| Compound | Space group | System | Functional | Energy relative to the unstrained cell [meV/atom] | Mean in-plane stress, positive in tension [GPa] |
|---|---|---|---|---|---|
| Pb₄SnSe₂Te₃ | R3m, No. 160 | -4.5% biaxial strain parallel to (0001) | r2SCAN meta-GGA | 29.95 | -3.238 |
| LaAlSeS | Pm, No. 6 | under biaxial strain of +1.6% in the (001) plane, other dimensions fixed | PET-OMAD-S (machine-learned potential) | 5.008 | 2.095 |
| Sr2CdAsSb | Cmc21 | +1.5% biaxial strain in the (010) plane | r2SCAN meta-GGA | 3.546 | 1.179 |
| Ca₂Al₂Se₅ | P3̄m1, No. 164 | +1% biaxial strain parallel to (0001) | rVV10 | 1.461 | 0.870 |